DFT results

[PBEsol+DMFT] Fe2Ni7 (space group P-62m), neutral Ni vacancy (11-fold site), 27-atom cell: largest paramagnetic-state d-shell local moment at long times = 2.354 μ_B, max. instantaneous d moment = 2.642 μ_B
[PBEsol+DMFT] Cr₆IrRh (space group #200): largest paramagnetic-state d-shell local moment at long times = 0.480 μ_B, max. instantaneous d moment = 2.079 μ_B, QP mass enhancement = 1.464
[PBEsol+DMFT] TiAu₂ (space group #139), Fe atom occupying a Ti lattice site (Fe_Ti), 1 in 9: largest paramagnetic-state d-shell local moment at long times = 2.790 μ_B, max. instantaneous d moment = 2.879 μ_B
[PBEsol+DMFT] Ca₂CoNi₃P₄ (space group #115): largest paramagnetic-state d-shell local moment at long times = 0.483 μ_B, max. instantaneous d moment = 1.470 μ_B
[PBEsol+DMFT] VAu₃ (space group #139): largest paramagnetic-state d-shell local moment at long times = 3.034 μ_B, max. instantaneous d moment = 3.271 μ_B
[PBEsol+DMFT] CoPd₁₂In₃ (space group #123), neutral missing In atom (V_In) (site 1 of 2), 32-atom cell: largest paramagnetic-state d-shell local moment at long times = 1.857 μ_B, max. instantaneous d moment = 1.984 μ_B
[PBEsol+DMFT] Nb₅Se₄ (space group #87): largest paramagnetic-state d-shell local moment at long times = 0.096 μ_B, max. instantaneous d moment = 1.706 μ_B
[PBEsol+DMFT] YV₂Pd₉ (space group #123), In atom occupying a Pd lattice site (In_Pd) (site 2 of 4), 1 in 18: largest paramagnetic-state d-shell local moment at long times = 2.216 μ_B, max. instantaneous d moment = 2.699 μ_B
[PBEsol+DMFT] rhombohedral bismuth iron oxide, Au atom occupying a Bi lattice site (Au_Bi), 1 in 8: largest paramagnetic-state d-shell local moment at long times = 4.692 μ_B, max. instantaneous d moment = 4.721 μ_B
[PBEsol+DMFT] FeCo₆Ge (space group #187), neutral interstitial H (Hᵢ), 24-atom cell: largest paramagnetic-state d-shell local moment at long times = 1.810 μ_B, max. instantaneous d moment = 2.411 μ_B
[PBEsol+DMFT] TiIr2RhAl4 (space group R-3m), (11-20) surface, 4.3 Å film (remark: not the ground state): largest paramagnetic-state d-shell local moment at long times = 0.190 μ_B, max. instantaneous d moment = 1.558 μ_B, QP mass enhancement = 1.085
[PBEsol+DMFT] Ti2Pt6Cu3Ag (space group Cm): largest paramagnetic-state d-shell local moment at long times = 0.078 μ_B, max. instantaneous d moment = 1.560 μ_B, QP mass enhancement = 1.055
[PBEsol+DMFT] TaFe4Al3 (space group P4/mmm), (110) surface, 4.1 Å film: largest paramagnetic-state d-shell local moment at long times = 1.964 μ_B, max. instantaneous d moment = 2.411 μ_B
[PBEsol+DMFT] CsVAsPS₇ (space group #1): largest paramagnetic-state d-shell local moment at long times = 2.041 μ_B, max. instantaneous d moment = 2.359 μ_B
[PBEsol+DMFT] V₂FePt₃(010) surface (space group #65), 5.7 Å film (remark: not the ground state): largest paramagnetic-state d-shell local moment at long times = 2.317 μ_B, max. instantaneous d moment = 2.644 μ_B
[PBEsol+DMFT] Mn₃Co₃Si₂ (space group #160): largest paramagnetic-state d-shell local moment at long times = 3.273 μ_B, max. instantaneous d moment = 3.483 μ_B
[PBEsol+DMFT] Ti₃CrTe₈ (space group #166): largest paramagnetic-state d-shell local moment at long times = 3.374 μ_B, max. instantaneous d moment = 3.598 μ_B
[PBEsol+DMFT] Pt₅NiP (space group #123) (remark: not the ground state): largest paramagnetic-state d-shell local moment at long times = 0.567 μ_B, max. instantaneous d moment = 1.069 μ_B
[PBEsol+DMFT] Ni₅GaSe₂ (space group #139), atomically thin sheet, 1 layer: largest paramagnetic-state d-shell local moment at long times = 0.080 μ_B, max. instantaneous d moment = 1.026 μ_B, QP mass enhancement = 1.423
[PBEsol+DMFT] NiPt, (001)-oriented slab, about 8 Å thick, with Ru for the outermost Ni: largest paramagnetic-state d-shell local moment at long times = 0.697 μ_B, max. instantaneous d moment = 1.744 μ_B, QP mass enhancement = 1.516
[PBEsol+DMFT] HfZr2VTe8 (space group P2/m), neutral Te vacancy (site 2 of 4), 24-atom cell: largest paramagnetic-state d-shell local moment at long times = 2.147 μ_B, max. instantaneous d moment = 2.625 μ_B
[PBEsol+DMFT] Ag2ZnSiO4 (space group Pc), Cr substituting for Si, 1 in 4: largest paramagnetic-state d-shell local moment at long times = 1.852 μ_B, max. instantaneous d moment = 2.231 μ_B
[PBEsol+DMFT] TaMoCo₅Pt (space group #38), Hf atom occupying a Ta lattice site (Hf_Ta), 1 in 4: largest paramagnetic-state d-shell local moment at long times = 0.355 μ_B, max. instantaneous d moment = 1.789 μ_B
[PBEsol+DMFT] ordered Hf₀.₇₅Ti₀.₂₅As(112̄0) surface (space group #156), 3.7 Å film: largest paramagnetic-state d-shell local moment at long times = 0.207 μ_B, max. instantaneous d moment = 1.592 μ_B, QP mass enhancement = 1.081
[PBEsol+DMFT] Mn₃Al₉Si (space group #194): largest paramagnetic-state d-shell local moment at long times = 0.846 μ_B, max. instantaneous d moment = 2.063 μ_B
[PBEsol+DMFT] MoGeO₄ (space group #109): largest paramagnetic-state d-shell local moment at long times = 1.706 μ_B, max. instantaneous d moment = 2.149 μ_B
[PBEsol+DMFT] MnHfSb₂(101̄0) surface (space group #164), 6.9 Å film: largest paramagnetic-state d-shell local moment at long times = 3.488 μ_B, max. instantaneous d moment = 3.640 μ_B
[PBEsol+DMFT] ScNi₂P₂ (space group #164), Zr atom occupying a Sc lattice site (Zr_Sc), 1 in 6: largest paramagnetic-state d-shell local moment at long times = 0.084 μ_B, max. instantaneous d moment = 1.021 μ_B
[PBEsol+DMFT] LaPdGaN (space group #129): largest paramagnetic-state d-shell local moment at long times = 0.019 μ_B, max. instantaneous d moment = 0.728 μ_B
[PBEsol+DMFT] zircon-type praseodymium chromate(V), (100) surface, 3.6 Å film: largest paramagnetic-state d-shell local moment at long times = 0.976 μ_B, max. instantaneous d moment = 1.808 μ_B, QP mass enhancement = 2.197
[PBEsol+DMFT] Fe₇InN₂ (space group #225), Zn atom occupying an In lattice site (Zn_In), 1 in 4: largest paramagnetic-state d-shell local moment at long times = 2.787 μ_B, max. instantaneous d moment = 2.931 μ_B
[PBEsol+DMFT] RbVBr₃(101̄0) surface (space group #194), 6.3 Å film: largest paramagnetic-state d-shell local moment at long times = 2.968 μ_B, max. instantaneous d moment = 3.051 μ_B